Simulation summary

When SiO₂(100) (P4₁2₁2) covered by orthorhombic Si₂CN₄(100) is calculated with r²SCAN+rVV10 with HSE06 band edges, the valence band lineup (Si₂CN₄ measured from SiO₂) is 2.17 eV and the conduction band lineup (Si₂CN₄ measured from SiO₂) is 0.387 eV.

When P2/c MgWO4(010) on Cmce P(010) is calculated with r²SCAN+rVV10 with HSE06 band edges, the valence band lineup (MgWO₄ measured from P) is -3.17 eV and the conduction band lineup (MgWO₄ measured from P) is 1.25 eV.

We ran r²SCAN+rVV10 with HSE06 band edges on C2/c MgGeO3(11-1) on P-6m2 GaSe(0001) and found that its valence band lineup (MgGeO₃ measured from GaSe) is -2.67 eV and its conduction band lineup (MgGeO₃ measured from GaSe) is 0.139 eV.

When cubic PbTiO₃(100) covered by cubic GaAs(110), fit 3 is calculated with r²SCAN+rVV10 with HSE06 band edges, the valence band lineup (GaAs measured from PbTiO₃) is 1.66 eV and the conduction band lineup (GaAs measured from PbTiO₃) is 0.261 eV.

We ran r²SCAN+rVV10 with HSE06 band edges on Pca21 CoAsS(010) on F-43m GaP(100) and found that its valence band lineup (CoAsS measured from GaP) is -0.339 eV and its conduction band lineup (CoAsS measured from GaP) is -0.767 eV.

When InSe(0001) (P-6m2) covered by cubic ZrO₂(111) is calculated with r²SCAN+rVV10 with HSE06 band edges, the valence band lineup (ZrO₂ measured from InSe) is -2.39 eV and the conduction band lineup (ZrO₂ measured from InSe) is 1.50 eV.

When I-4 ZnAl2Se4(100) on F-43m GaP(100) is calculated with r²SCAN+rVV10 with HSE06 band edges, the valence band lineup (ZnAl₂Se₄ measured from GaP) is -1.74 eV and the conduction band lineup (ZnAl₂Se₄ measured from GaP) is -0.723 eV.

We ran r²SCAN+rVV10 with HSE06 band edges on α-Ge₃N₄(10-10) covered by tetragonal CuInSe₂(110) and found that its valence band lineup (CuInSe₂ measured from Ge₃N₄) is 0.616 eV and its conduction band lineup (CuInSe₂ measured from Ge₃N₄) is -2.47 eV.

We ran r²SCAN+rVV10 with HSE06 band edges on P2/c YTaO4(010) on Fd-3m Si(111) and found that its valence band lineup (YTaO₄ measured from Si) is -3.75 eV and its conduction band lineup (YTaO₄ measured from Si) is 0.768 eV.

When R-3 ZnPdF6(0001) on P3121 AlAsO4(0001) is calculated with r²SCAN+rVV10 with HSE06 band edges, the valence band lineup (ZnPdF₆ measured from AlAsO₄) is -1.75 eV and the conduction band lineup (ZnPdF₆ measured from AlAsO₄) is -4.08 eV.

When rhombohedral Bi₂GeTe₄(0001) covered by monoclinic PbTi₃O₇(001) is calculated with r²SCAN+rVV10 with HSE06 band edges, the valence band lineup (PbTi₃O₇ measured from Bi₂GeTe₄) is -1.78 eV and the conduction band lineup (PbTi₃O₇ measured from Bi₂GeTe₄) is 1.16 eV.

We ran r²SCAN+rVV10 with HSE06 band edges on R-3m NaHoS2(10-14) on Fm-3m SrS(100) (remark: 4f levels left out) and found that its valence band lineup (NaHoS₂ measured from SrS) is -0.256 eV and its conduction band lineup (NaHoS₂ measured from SrS) is -0.562 eV.

When Fd-3m Ge(110) on Fm-3m Li3Sb(110) is calculated with r²SCAN+rVV10 with HSE06 band edges, the valence band lineup (Ge measured from Li₃Sb) is 0.548 eV and the conduction band lineup (Ge measured from Li₃Sb) is 0.190 eV.

When rhombohedral Al₂O₃(01-12) covered by trirutile MgTa₂O₆(101) is calculated with r²SCAN+rVV10 with HSE06 band edges, the valence band lineup (MgTa₂O₆ measured from Al₂O₃) is 1.68 eV and the conduction band lineup (MgTa₂O₆ measured from Al₂O₃) is -2.07 eV.

We ran r²SCAN+rVV10 with HSE06 band edges on trigonal La₂O₂S(0001) covered by trigonal BaMg₂Sb₂(0001), fit 2 and found that its valence band lineup (BaMg₂Sb₂ measured from La₂O₂S) is 2.73 eV and its conduction band lineup (BaMg₂Sb₂ measured from La₂O₂S) is -0.186 eV.

We ran r²SCAN+rVV10 with HSE06 band edges on tetragonal TeO₂(110) covered by cubic GaP(111)B and found that its valence band lineup (GaP measured from TeO₂) is 2.11 eV and its conduction band lineup (GaP measured from TeO₂) is 0.194 eV.

We ran r²SCAN+rVV10 with HSE06 band edges on hexagonal MoTe₂(0001) covered by 4H-CdBr₂(0001) [4H polytype], fit 2 and found that its valence band lineup (CdBr₂ measured from MoTe₂) is -2.72 eV and its conduction band lineup (CdBr₂ measured from MoTe₂) is -0.0436 eV.

When tetragonal CuInSe₂(101) covered by rhombohedral Ag₃AsSe₃(11-20) is calculated with r²SCAN+rVV10 with HSE06 band edges, the valence band lineup (Ag₃AsSe₃ measured from CuInSe₂) is 0.416 eV and the conduction band lineup (Ag₃AsSe₃ measured from CuInSe₂) is 1.02 eV.

When cubic BaSnO₃(100) covered by orthorhombic BaCl₂(100) is calculated with r²SCAN+rVV10 with HSE06 band edges, the valence band lineup (BaCl₂ measured from BaSnO₃) is 0.240 eV and the conduction band lineup (BaCl₂ measured from BaSnO₃) is 3.91 eV.

When cubic ZnAl₂O₄(100) covered by tetragonal BaO₂(001) is calculated with r²SCAN+rVV10 with HSE06 band edges, the valence band lineup (BaO₂ measured from ZnAl₂O₄) is 1.68 eV and the conduction band lineup (BaO₂ measured from ZnAl₂O₄) is -0.506 eV.

When cubic GaSb(110) covered by tetragonal Si₃Ge(112) [diamond structure (110)] is calculated with r²SCAN+rVV10 with HSE06 band edges, the valence band lineup (Si₃Ge measured from GaSb) is 0.110 eV and the conduction band lineup (Si₃Ge measured from GaSb) is 0.320 eV.

When orthorhombic NaAlF₄(010) covered by tetragonal SnO(001) is calculated with r²SCAN+rVV10 with HSE06 band edges, the valence band lineup (SnO measured from NaAlF₄) is 5.29 eV and the conduction band lineup (SnO measured from NaAlF₄) is -3.76 eV.

We ran r²SCAN+rVV10 with HSE06 band edges on cubic SrTiO₃(100) covered by orthorhombic SiS₂(110), fit 2 and found that its valence band lineup (SiS₂ measured from SrTiO₃) is -0.728 eV and its conduction band lineup (SiS₂ measured from SrTiO₃) is -0.188 eV.

We ran r²SCAN+rVV10 with HSE06 band edges on trigonal SiO₂(01-11) covered by orthorhombic Ba₂ZnBi₂(010) and found that its valence band lineup (Ba₂ZnBi₂ measured from SiO₂) is 4.53 eV and its conduction band lineup (Ba₂ZnBi₂ measured from SiO₂) is -3.30 eV.